Calculated properties

tetragonal LiCuS in P42/mmc by PBEsol+D3 -> mean atomic volume 13.5 Å³ per atom
(11-20) CuPt-type Ga2AsSb surface, 10.4 Å film by PBEsol -> EA 4.24 eV
trigonal Ge6S3Se2Te in P3m1 by PBEsol -> formation energy -0.24 eV/atom
trigonal Al4SeS3 in P3m1, neutral vacancy on the Se sublattice, 32-atom cell by PBE+D3(BJ) -> mean outward relaxation of the nearest neighbours around the defect -0.259 Å, maximum host-atom displacement 0.276 Å
MgAg3 in I4/mmm, (100) surface, 4.1 Å film by EAM (force field) -> surface formation energy 0.78 J m-2
(1 1 0) monoclinic W6C5 surface in C2/m, 8.7 Å film by LDA -> electronic DOS in a window of about ±0.2 eV centered on the Fermi energy 0.379 states/eV per atom
orthorhombic ruthenium diboride, neutral vacancy on the Ru sublattice, 24-atom cell, B-rich by LAK (remark: doubtful: it includes the strain energy of another functional's geometry) -> ΔEf 3.31 eV
LiAgS in P42/mmc by PBEsol+D3 -> calculated band gap Eg 0.39 eV